Calculated properties

[PBEsol on HSE06 geometries] silicon-I, interstitial silicon (Si_i), charge +1, spin 1/2, about C3v symmetry, nucleus: Si with 4 Si at 2.35 to 2.39 Å, 5.19 Å from the atom with the most spin (remark: this charge is never the stable one): local spin population from Voronoi analysis = 0.013 electrons